Simulation summary

When an O atom (bonded to 2 Ga and 1 Zn; 2.74 Å from the defect) at an O vacancy (charge 0; the missing O was bonded to 1 Ga and 2 Zn; nearest metals Ga at 1.6 Å, Zn at 1.7 Å, Zn at 2.1 Å, Zn at 2.9 Å and Ga at 3.0 Å) in amorphous InGaZnO4 with a low mass density of 5.24 g cm⁻³ is calculated with HSE06 on r2SCAN geometries (remark: such values missed their lab check; a learned potential made the glass; includes a lasting rearrangement of the glass), the C_Q(¹⁷O) is 5.66 MHz.